Calculated properties

When AlGaIn2Sb3P (P1, No. 1) is calculated with HISS+SOC, the calculated electronic band gap is 1.06 eV.
When sinoite (Si2N2O) (-1.6% biaxial strain in the (100) plane) is calculated with hybrid DFT (HSE06), the calculated electronic band gap is 6.76 eV.
We ran GW (G0W0 from HSE06) on Te2Se (R3m, No. 160) (+1.2% biaxial strain in the (0001) plane) and found that its calculated electronic band gap is 0.65 eV.
When AgRb2F5 (P4/mmm, No. 123) is calculated with r²SCAN+rVV10, the calculated electronic band gap is 0.00 eV.